According to CCSD(T)//ωB97X-D3(BJ), the Ta(NH2)3 + O channel of gas-phase TaO(NH2)3 dissociation (remark: not checked against measurements) has a bond dissociation energy D_0 of 8.38 eV.

At the transition-state theory on optB88-vdW//r2SCAN+rVV10 level, the reaction Hf(NMe2)4 → C8H23HfN4* + H* (by C-H scission; Hf(NMe2)4 = tetrakis(dimethylamido)hafnium) at a full inhibitor layer of isopropanol (bound by iPrOH → C3H7O* + ½ H2; 4.0 per nm²), less one molecule per cell, on clean W(110) (lateral cell area 1.48 nm², under 10 Pa of gas) (remark: not checked against measurements; assumes that the H is carried off; from a constrained structure, not a true saddle; with estimated vibrations) shows a log10 of the site-normalized net reaction rate in s⁻¹ at 150 °C, with competing channels neglected of -7.6, a log10 of the site-normalized net reaction rate in s⁻¹ at 250 °C, with competing channels neglected of -7.5 and a log10 of the site-normalized net reaction rate in s⁻¹ at 350 °C, with competing channels neglected of -7.3.

According to rev-vdW-DF2, the reaction CoCp(CO)* → Co(CO)* + (Cp)* on Si-terminated CoSi2(111) has a transition-state Co–C bond length for the bond being broken of 3.13 Å, a TS imaginary mode frequency with a frozen slab (absolute value) of 13 cm⁻¹, a Bader charge on the adsorbate in the transition state (net) of -0.75 e and a zero-point energy correction to the forward activation energy of 0.00 eV.

According to HSE06 on r2SCAN+rVV10 geometries, tetragonal Hf0.5Zr0.5O2 (P42/nmc) whose cation sites are 3.12% Y and 3.12% Ga and whose O sites are 1.56% vacant for charge compensation (fully relaxed, single Hf15Zr15YGaO63 SQS) (remark: not checked against measurements) has an energy of the highest filled state with respect to the polar Pca2_1 phase's, with the anions as the alignment reference of -0.12 eV and a CBM relative to the polar Pca21 phase's CBM, anion-aligned of 0.55 eV.

At the ωB97M-V//ωB97X-D3(BJ) level, gaseous SnH3(OSiMe3) (name: trihydrido(trimethylsiloxo)tin) shows a ΔE for cation relaxation from the neutral equilibrium structure of -0.82 eV.

At the rev-vdW-DF2 on r2SCAN+rVV10 geometries level, one Sn atom on free-standing pristine monolayer 1T-HfSe2 (remark: the same calculation in r2SCAN+rVV10 missed its lab check; may not be converged) shows a binding strength at the deepest site, measured from the isolated atom (positive if bound) of 2.24 eV and a ΔETS for atom permeation, referenced to the gas-phase atom of 1.01 eV.

At the LAK on r2SCAN geometries level, 1.56 at.% P-substituted Ge (Fd-3m, impurity density 6.8×10²⁰ cm⁻³) (periodically doped with neutral impurities, r2SCAN cell parameters from before doping, excluding SOC, CB edge read at the L point) (remark: not checked against measurements) shows a Γ-valley energy relative to the conduction band minimum in the undoped host of 0.032 eV, a conduction valley shift (EΓ − Ec)_doped − (EΓ − Ec)_undoped of -0.024 eV, a Δ-valley energy at 0.81 Γ–X relative to the CBM (undoped) of 0.301 eV and a Δ-valley shift with respect to the CB edge due to doping (valley at 0.81 of Γ→X) of 0.009 eV.

At the LDA level, (La, Si)-codoped Hf0.5Zr0.5O2 in the antipolar Pbca structure (12.5% and 6.25% cation substitution, respectively, with compensating vacancies at 3.12% of O sites) (fully relaxed, single Hf13Zr13La4Si2O62 SQS) (remark: not checked against measurements) shows an energy difference from the polar Pca2_1 phase, E − E(Pca2_1) of -4.9 meV per formula unit.